First-principles data

1. tetragonal PbSnZnSe3 (I4mm): DFT (LDA) (remark: doubtful: it includes the strain energy of another functional's geometry) formation enthalpy -0.36 eV atom⁻¹
2. rhombohedral V4Re3 (R-3m): DFT-PBEsol formation enthalpy -0.36 eV atom⁻¹
3. tetragonal Sc2PdCu2 (I4/mmm): DFT (r2SCAN) formation enthalpy -0.52 eV atom⁻¹
4. Hg2TlAlCl4 (Cm): optB86b-vdW (remark: doubtful: it includes the strain energy of another functional's geometry) formation enthalpy -1.14 eV atom⁻¹
5. orthorhombic ordered Cd0.5Hg0.5Se0.25Te0.75 (Amm2): DFT (r2SCAN) formation enthalpy -0.39 eV atom⁻¹
6. La2Ir4Si4ON (P4/mmm): DFT (r2SCAN) formation enthalpy -1.43 eV atom⁻¹
7. rhombohedral ordered Na0.5Li0.5PbCl3 (R3): vdW-DF2 formation enthalpy -1.71 eV atom⁻¹
8. triclinic SrPS4 (P-1): DFT-PBEsol formation enthalpy -0.93 eV atom⁻¹
9. rhombohedral Li2ReSe3 (R-3c): N12 formation enthalpy -0.44 eV atom⁻¹
10. Mn2InN (P63/mmc): DFT (r2SCAN) (remark: not the ground state; doubtful: it includes the strain energy of another functional's geometry) formation enthalpy -0.04 eV atom⁻¹
11. hexagonal InB5N4P2 (P-6m2): r²SCAN+rVV10 formation enthalpy 0.59 eV atom⁻¹
12. tetragonal Ba3ZnP2O (P4/mmm): MS-B86bl formation enthalpy -1.27 eV atom⁻¹
13. tetragonal U2Ir2Ga (P4/mbm): DFT-PBEsol formation enthalpy -0.38 eV atom⁻¹
14. rhombohedral Ba2AgAl (R3m): MACE-MPA-0 (machine-learned potential) formation enthalpy -0.20 eV atom⁻¹
15. tetragonal Cs2TlAlCl6 (P4/mmm): PET-OMAD-S (machine-learned potential) formation enthalpy -1.49 eV atom⁻¹
16. orthorhombic CoIrAg14 (Cmmm): DFT (r2SCAN) (remark: doubtful: it includes the strain energy of another functional's geometry) formation enthalpy 0.16 eV atom⁻¹